First-principles data

formula  symmetry  functional  modulus of rigidity [GPa]  modulus of elasticity [GPa]
Y9Rh4Pd23  P4/mmm  DFT (r2SCAN)  62  161
GaHf$_{2}$N  P6$_{3}$/mmc, hexagonal  DFT (r2SCAN)  112  276
AlCuSeS  I2$_{1}$2$_{1}$2$_{1}$, orthorhombic  r2SCAN+rVV10  34  90
NbGe$_{2}$  Cccm, orthorhombic  DFT (r2SCAN)  93  232
Zn$_{7}$Si$_{3}$O$_{12}$Te  P-43n, cubic  DFT (r2SCAN)  37  100